First-principles data

Within PBEsol on HSE06 geometries, a Si antisite on the C site complexed with Si-site vanadium in 4H-SiC [P63mc] (4H polytype, charge 0, spin 1/2, on the quasi-cubic site of C and the quasi-cubic site of Si, about C1 symmetry, nucleus: C with 3 Si at 1.85 to 1.86 Å and 1 V at 1.99 Å, 1.99 Å from the atom with the most spin) is found to have a ¹³C isotropic hyperfine parameter a_iso of -9.25 MHz, a ¹³C anisotropic hyperfine parameter b (A∥ = a + 2b) of 3.19 MHz and a spin density integrated over the atom's Voronoi cell of 0.028 electrons.

Within PBEsol on HSE06 geometries, a substitutional As dopant complexed with a C interstitial in C [Fd-3m] (charge 0, spin 1/2, about Cs symmetry, nucleus: C with 4 C at 1.50 to 1.56 Å, 2.17 Å from the atom with the most spin, mean of 2 alike) (remark: its atoms moved far from the named sites) is found to have a ¹³C isotropic hyperfine parameter a_iso of 40.7 MHz, a ¹³C anisotropic hyperfine parameter b (A∥ = a + 2b) of 3.78 MHz and a spin density integrated over the atom's Voronoi cell of 0.034 electrons.